Computed values

formula & case & functional & remark & energy of the crystal that it was cut from relative to the bulk monoclinic (P21/c) phase [meV per cation] \\
\hline
slab model of the tetragonal HfO2 (100) surface (P42/nmc, free-standing, 8 cation layers) & indexed on a 3.6 × 3.6 × 5.2 Å cell, in-plane lattice relaxed, with areas as cut, bare & r²SCAN+rVV10 & not checked against measurements & 127.8 \\
isolated slab with 2 metal-atom layers built from bulk ferroelectric Pca21 Hf0.5Zr0.5O2 in the (100) orientation & polar axis c, Hf and Zr in alternate planes, in-plane lattice relaxed, with areas as cut, bare, faces named by its polarization as cut & r²SCAN on r²SCAN+rVV10 geometries & not checked against measurements & 54.6 \\
a free-standing (101) film of 8 cation layers cut from polar orthorhombic (Pca21) ZrO2 & polar axis c, with 3 × (O replaced by 2 F) on each face per 37 Å² cell & r²SCAN on r²SCAN+rVV10 geometries & not checked against measurements & 50.0 \\